We ran DFT (r2SCAN) on CdIn2SeTe3 (P1) and found that its lattice constant a is 6.260 Å, its lattice constant b is 6.284 Å and its lattice constant c is 7.559 Å.
When neutral Nb_Mo (next to 8 W) in trigonal intermetallic Nb2W4Mo3 (P-3m1) (vs. pure elements, 36 atoms/cell) is calculated with DFT (r2SCAN), the formation energy is -0.10 eV.
We ran hybrid DFT (HSE06) on tetragonal Cl4Cs2O2Ru(100) (I4/mmm) (14.5-Å-thick slab) and found that its calculated smallest direct gap is 2.993 eV.
When WMo4N5 (P-6m2) is calculated with DFT (LDA), the density of states within about 0.4 eV of the Fermi level is 0.558 states/eV per atom.
When orthorhombic intermetallic V5Mo (Cmmm) is calculated with DFT (r2SCAN), the density of states within about 0.4 eV of the Fermi level is 1.324 states/eV per atom.
When a neutral Cu vacancy in LiSr2CuO4 (P4/mmm) (32-atom cell) is calculated with vdW-DF2 (remark: doubtful: the moment doesn't fit the electron count, so bands are partly filled on this k-mesh), the net spin moment of the cell is 2.778 μB and the largest spin moment on one atom is 0.381 μB.
When a (100) film of Ta4Cr (about 7 Å thick ({210} on the underlying cubic axes), with V for the outermost Ta) is calculated with DFT (PBEsol), the density of states within about 0.2 eV of the Fermi level is 1.272 states/eV per atom and the spin polarisation near the Fermi level is -5.32 %.
When cubic manganese germanide Mn3Ge(311) (Pm-3m) (6.5-Å-thick slab) is calculated with hybrid DFT (HSE06) (remark: doubtful: it includes the strain energy of another functional's geometry), the surface energy is 1.24 J/m².
We ran EV93 on trigonal As2CoO6(10-11) (P-31m) (9.1-Å-thick slab) (remark: not the ground state) and found that its largest spin moment on one atom is 2.678 μB.
When a 2D sheet of trigonal NiSTe (P3m1) (1L) is calculated with rVV10, the density of states within about 0.2 eV of the Fermi level is 0.680 states/eV per atom.
When a neutral Ga-on-V antisite (site 1 of 4) in V8GaC4 (P-1) (26-atom cell) is calculated with HSEsol, the density of states within about 0.4 eV of the Fermi level is 0.431 states/eV per atom.
When tetragonal intermetallic Pt2Ag3(101) (I4/mmm) (11.0-Å-thick slab) is calculated with mBEEF, the work function is 4.82 eV.
When the (010) surface of Cd5HgO6 (C2/m) (10.0 Å film) is calculated with DFT (r2SCAN), the density of states within about 0.2 eV of the Fermi level is 0.186 states/eV per atom.
We ran r2SCAN+SOC on tetragonal calcium iridium phosphide CaIrP (I4_1md) (remark: doubtful: it includes the strain energy of another functional's geometry) and found that its formation energy is -1.05 eV per atom.
We ran PBEsol+DMFT on orthorhombic niobium tungsten titanium oxide NbWTi2O8 (Cmm2) and found that its largest lasting moment of a d shell in the paramagnet is 0.152 μB and its largest instantaneous moment of a d shell is 1.410 μB.
We ran hybrid DFT (HSE06) on C_Si in MgO3Si post-perovskite (1 out of 6) and found that its calculated widest gap near the Fermi level is 5.728 eV and its calculated gap between filled and empty levels is 5.728 eV. When undoped MgO3Si (enstatite, Pbca) is measured, the band gap is 8.8 eV (300 K, normal-incidence specular reflectance).
We ran PET-OMat-S (machine-learned potential) on cubic intermetallic AgAuPdSn (F-43m) and found that its bulk modulus is 103 GPa.
When Li_Mg in tetragonal intermetallic Mg4NiCu (P4/mcc) (12.5% Li substitution) is calculated with r2SCAN+rVV10, the density of states within about 0.4 eV of the Fermi level is 0.377 states/eV per atom.
We ran DFT (PBEsol) on neutral Ga_Zr (site 3 of 4) in trigonal CGa4N3Zr8 (P-3m1) (supercell of 48 atoms) and found that its density of states within about 0.4 eV of the Fermi level is 0.353 states/eV per atom.
When a neutral In vacancy (next to 1 P and 3 Sb) in InGaPSb (Cm) (36-atom cell) is calculated with DFT (r2SCAN), the mean outward shift of the defect site's first shell of neighbours is -0.402 Å and the largest shift of a host atom is 0.583 Å.
When I_S (4-fold site) in orthorhombic barium cobalt sulfide BaCo2S3 (Cmcm) (1 out of 12) is calculated with HISS (remark: doubtful: the cells may be in different spin or electronic states, so their differences needn't come from the stated change), the net spin moment of the cell is 17 μB and the largest spin moment on one atom is 2.445 μB.
When monoclinic Ba3Cd3Ga6Li2Zn (C2) is calculated with SOGGA11, the calculated band gap is 0.00 eV.
We ran optPBE-vdW on a neutral Zn vacancy (site 1 of 5) in Cd2Zn5S7 (R3m) (42-atom cell) and found that its calculated widest gap near the Fermi level is 1.565 eV and its calculated gap between filled and empty levels is 0.000 eV.
We ran PET-OMat-S (machine-learned potential) on neutral Va_As (site 2 of 4) in triclinic hafnium zirconium palladium arsenide HfZr2Pd4As4 (P1) (vs. pure elements, 33 atoms/cell) and found that its formation energy is 2.73 eV.
We ran vdW-DF-cx on tetragonal barium zinc titanium selenide BaZnTiSe4(100) (P4/nbm) (16.3-Å-thick slab) and found that its electron affinity is 4.19 eV.
We ran r2SCAN+SOC on F substituting for N (site 4 of 4) in HfZr7N8 (C2/m) (1 in 24) and found that its density of states within about 0.4 eV of the Fermi level is 0.329 states/eV per atom.
When the (11-20) surface of GaBNP (P3m1) (9.5 Å film) is calculated with r2SCAN+D4 (remark: doubtful: it includes the strain energy of another functional's geometry), the surface energy is 1.30 J/m².
When α-Cu3O8V2 is calculated with PBEsol+DMFT, the largest lasting moment of a d shell in the paramagnet is 0.875 μB.
When tetragonal intermetallic HfTiAu10Zn8 (I4/mmm) is calculated with MACE-MPA-0 (machine-learned potential), the transverse speed of sound in a polycrystal is 1.317 km/s and the elastic Debye temperature is 173.9 K.
When a 2D sheet of monoclinic Hf3S2Se8Zr2 (Cm) (1L) is calculated with HSE06+D3(BJ) (remark: doubtful: it includes the strain energy of another functional's geometry), the formation energy is -1.44 eV per atom.
When Sb_Pb (site 7 of 9) in trigonal Ge3O11Pb5 (P3) (1 out of 15) is calculated with MACE-MPA-0 (machine-learned potential), the substitution energy is 0.22 eV.
When trigonal calcium tin telluride CaSn2Te3(10-10) (P-3m1) (11.6-Å-thick slab) is calculated with WC, the electron affinity is 4.22 eV.